{"formula": "cubic MgSe4Zn3", "sg": "P-43m", "case": "substitutional Bi on the Zn site (Bi_Zn), an ordered alloy", "xc": "HSE06", "d_min(Bi–Se), q = +2 [Å]": 2.71, "off-center displacement of Bi (charge state +2) [Å]": 0.01, "d_min(Bi–Se), q = +1 [Å]": 2.78, "off-center displacement of Bi (charge state +1) [Å]": 0.00, "d_min(Bi–Se), q = 0 [Å]": 2.79, "off-center displacement of Bi (charge state 0) [Å]": 0.69}